Computed values

Within MACE-MPA-0+D3(BJ) (machine-learned potential), Sn3S4Se2 (#156) is found to have a bulk modulus of 35 GPa.
Within PBEsol, Am4As3P (#221) is found to have a bulk modulus of 77 GPa.
Within PBEsol, Co2Ag3Cu (P3m1) is found to have a bulk modulus of 150 GPa.
AgCoZr4 (#124) was studied in EAM (force field), where its bulk modulus equals 112 GPa.
Within SevenNet-0+D3(BJ) (machine-learned potential), HgCdZn2TeSe3 (#8) is found to have a bulk modulus of 52 GPa.
Within vdW-DF2, Ag3Br2Cl2 (P-1) is found to have a bulk modulus of 24 GPa.
Cr2MoW3 (#123) was studied in PBEsol, where its bulk modulus equals 300 GPa.
Within PET-OMat-S (machine-learned potential), CoTiGe (#62) is found to have a bulk modulus of 156 GPa.
Hf2ZrIrAu2Al3 (Amm2) was studied in PBEsol, where its bulk modulus equals 159 GPa.
Within SevenNet-l3i5 (machine-learned potential), AlHf6As2 (#189) is found to have a bulk modulus of 121 GPa.
Within PBEsol, Ga5PAs4 (I-4m2) is found to have a bulk modulus of 72 GPa.
Ni5Pd (#189) was studied in PBEsol, where its bulk modulus equals 220 GPa.
Within rVV10, TaWS2Se2 (R3m) is found to have a bulk modulus of 54 GPa.
Within PBEsol, Pt2NiCo2 (#38) (remark: doubtful: it relaxed to a cell whose proportions differ from the given one's by over 8%) is found to have a bulk modulus of 247 GPa.
MgLaCu2Ga2 (P-3m1) was studied in PBEsol, where its bulk modulus equals 84 GPa.
Within HSE06, Lu4Te2SeS (P2/m) is found to have a bulk modulus of 79 GPa.